* orthorhombic gallium vanadate (Pnc2): DFT (r2SCAN) (remark: signs depend on the cell's orientation) ions' part of the Pockels coefficient (r42) 9.95 pm/V, ions' part of the Pockels coefficient (r33) 5.50 pm/V, ions' part of the Pockels coefficient (r51) 4.17 pm/V, ions' part of the Pockels coefficient (r23) 3.47 pm/V, ions' part of the Pockels coefficient (r13) 2.54 pm/V
* monoclinic Rb2TeSe4 (C2/m), electron transport: r²SCAN + SOC (remark: The undoped crystal's own electrons and holes change the coefficient by 10 μV/K or more up to 10¹⁸ per cm³ at 900 K, and the second set's often at heavier doping and lower temperature too. Those values hang on the gap, and on giving electrons and holes the same relaxation time. r2SCAN usually makes a gap too narrow. HSE06 gives these bands a gap of 1.62 eV) highest power factor over relaxation time (with a coefficient of at least 100 microvolt per K, 300 K) 12 ×10¹⁰ W/(m K² s)
* monoclinic ordered AgTe0.5S1.5 (Cc): DFT (r2SCAN) isochoric specific heat at 298 K 0.320 J/(g K)
* hexagonal lanthanum bromide: r²SCAN+rVV10 highest phonon frequency 189 cm-1, highest longitudinal phonon frequency at gamma 189 cm-1, mean phonon frequency 109 cm-1, Debye temperature of the mean phonon frequency 209 K, widest phonon gap 0 cm-1, zero point energy 20.3 meV/atom
* hexagonal NaBaP (P-62m), electron transport: HSE06 + SOC Seebeck coefficient at 900 K (doping 1e+18 per cm³) -542 μV/K, Seebeck coefficient at 900 K (doping 1e+19 per cm³) -346 μV/K, Seebeck coefficient at 900 K (doping 1e+20 per cm³) -171 μV/K, Seebeck coefficient at 900 K (doping 1e+21 per cm³) -65 μV/K
* hematite (ferric oxide): PBEsol+U static permittivity 26.5 [measured: static permittivity = 25 (haematite)]
* CuIn5Te8 (P-42m): r²SCAN and r²SCAN+rVV10 highest polar longitudinal frequency 191 cm-1
* cubic Ba3Fe2O5Br2 (I2_13): r²SCAN+U energy of formation -2.46 eV per atom
* VOCl (Pmmn), at 300 K: r²SCAN+U+rVV10 lattice thermal conductivity 15 W/(m K), isotopically pure lattice thermal conductivity 15 W/(m K), lattice thermal conductivity in 100 nm grains 8.8 W/(m K), lattice thermal diffusivity 7.2 mm²/s, isochoric heat capacity 2.06 MJ/(m³ K), heat capacity weighted anharmonic linewidth percent of frequency 1.4
* L12 MnPt3 (Pm-3m): DFT-PBEsol resistivity at 300 K 7.7 μΩ cm
* monoclinic Zr3C2O (C2/m): DFT (r2SCAN) electron phonon coupling lambda 0.42, three lowest branches share of lambda 8 %, superconducting temperature 0.87 K, superconducting temperature anisotropic 0.93 K, superconducting temperature by McMillan's formula 1.0 K, superconducting temperature by Allen and Dynes formula 1.0 K
* rhombohedral Bi3InS6 (R3m): r²SCAN+rVV10 and r²SCAN elastic constant (C11) 85.0 GPa, elastic constant (C12) 45.7 GPa, elastic constant (C13) 18.4 GPa, elastic constant (C33) 34.9 GPa, elastic constant (C44) 12.9 GPa, elastic constant (C14) 1.4 GPa